First-principles data

Compound, Symmetry, Method, Ba 5p orbital occupancy per atom, Band center ε_5p − E_F of occupied Ba states [eV], Pd 4d orbital occupancy per atom, Band center ε_4d − E_F of occupied Pd states [eV], Nb 4d orbital occupancy per atom, Band center ε_4d − E_F of occupied Nb states [eV]
Ba4Pd3NbO12, R-3m, DFT (r2SCAN), 5.9, -12.54, 7.9, -4.93, 2.6, -5.40